First-principles data

Co<sub>4</sub>Ni<sub>4</sub>Si<sub>3</sub>Ge (#6), -1% axial strain in the [010] direction
functional: GFN1-xTB (tight binding)
volume: 11 Å³ per atom

Pt<sub>3</sub>Mg<sub>3</sub>SnSb (#25)
functional: PBE
volume: 19 Å³ per atom